Calculated properties

Compound  Space group  System  observed  Functional  Remark  Ionization energy [eV]
CsAuH3(100) surface  I4/mmm  film 6.2 angstroms in thickness  -  r²SCAN  -  5.47
InSe2  C2/m  sheet, 2 layers  -  HLE16  -  7.18
In3BAs2Sb2(010) surface  Cm  film 4.2 angstroms in thickness  -  HISS+SOC  -  5.55
Ga3AlBAs5(010) surface  Cm  film 5.8 angstroms in thickness  -  r2SCAN+D3(BJ)  -  5.29
ordered In0.5Ga0.5Te(101) surface  I4/mcm  film 7.8 angstroms in thickness  -  PBEsol  -  4.30
Cs2VF4(100) surface  I4/mmm  film 10.6 angstroms in thickness  -  r²SCAN  not the ground state  1.39
MgLa2O4(110) surface  Cmce  film 7.5 angstroms in thickness  -  LDA  -  4.89
ordered Cd0.2Hg0.2Zn0.6Se(100) surface  Imm2  film 6.2 angstroms in thickness  -  LDA  -  5.42
LaRuSbO6(11-20) surface  P312  film 10.5 angstroms in thickness  -  N12  -  4.77
CaSn2Te3(11-20) surface  P-3m1  film 4.5 angstroms in thickness  -  HISS  -  5.52
AgCdAlTe3(010) surface  Cm  film 11.1 angstroms in thickness  -  HSE06  -  5.75
InGa3N2Sb2  R3m  (11-20) surface, 3.8 Å film  -  r²SCAN  -  5.27
Pb2CdSe3(10-10) surface  P-3m1  film 14.6 angstroms in thickness  -  LDA  -  5.03
Ca2Ta2O7(110) surface  C2/m  film 16.3 angstroms in thickness  -  optB86b-vdW  -  6.67
SrS3(010) surface  Aea2  film 4.0 angstroms in thickness  -  LDA  -  4.79
SrAuP(001) surface  P213  film 13.1 angstroms in thickness  -  HISS  -  4.14
CsIF6  R-3  (11-20) surface, 16.2 Å film  -  PBEsol  -  7.63
Sr2ZnO2I2  I4/mmm  2D form, 3L  -  rVV10  -  5.44
BiSeI  P21/m  2D form, 2L  BiSeI (Pnma): ionisation energy 6.3 eV (approximate; BiOI contamination observed on sample surface)  r2SCAN+D3(BJ)  -  6.26
ordered Sn0.2Ge0.8S0.2Se0.8(11-20) surface  R3m  film 3.9 angstroms in thickness  -  HLE16  -  6.06
ordered Ga0.8Al0.2P0.6Sb0.4(010) surface  Cm  film 4.0 angstroms in thickness  -  HSEsol+SOC  -  5.74
InGa2As2Sb(010) surface  Cm  film 4.2 angstroms in thickness  -  HSE06  -  5.46
ordered MoS0.5Se1.5  Pmc21  2D form, 1-layer slab  -  optB86b-vdW  doubtful  5.79
ScCuSe2  -  (110) film, about 11 Å thick (on the ordered crystal's own axes)  -  PBEsol  -  5.14